Computed values

According to r2SCAN0, orthorhombic InCu2BSe4 [Aem2] has a median of the energy distribution of optical transitions of 6.103 eV.

According to r2SCAN meta-GGA, tetragonal Mg4S2SeTe [P4/mmm] has a median of the energy distribution of optical transitions of 6.284 eV.

At the v2-sregTM level, Al4CO4 [Cmc21] (-1% uniaxial strain along [100]) shows a median of the energy distribution of optical transitions of 9.131 eV.

According to DFT (PBEsol), tetragonal Cu2BeGeS4 [I-4] has a median of the energy distribution of optical transitions of 4.492 eV.

According to DFT (PBEsol), monoclinic Ge2C3 [C2/m] (lattice parameters set to Si2C3 values) has a median of the energy distribution of optical transitions of 5.665 eV.

According to DFT (PBEsol), anti-La2O3-type Mg3N2 has a median of the energy distribution of optical transitions of 6.183 eV.

According to DFT (PBEsol), zinc-blende MgSe [F-43m] has a median of the energy distribution of optical transitions of 5.892 eV.

At the rev-vdW-DF2+U level, cubic GeZrO3 [Pm-3m] shows a median of the energy distribution of optical transitions of 4.347 eV.

At the MS2 level, orthorhombic ZnSiP2 [Pna2_1] (ε_[100] = +1.5%, uniaxial) shows a median of the energy distribution of optical transitions of 4.888 eV.

According to DFT (PBEsol), monoclinic BiAlO3 [C2/m] (under biaxial strain of +2% in the (001) plane) has a median of the energy distribution of optical transitions of 6.152 eV, an E(ε) − E(0) of 4.731 meV/atom and a mean in-plane stress (negative in compression) of 3.416 GPa.

According to DFT-LDA, Na2HF [P4/mmm] has a median of the energy distribution of optical transitions of 6.944 eV.

According to rev-vdW-DF2, WSI4 [P-1] has a median of the energy distribution of optical transitions of 1.808 eV.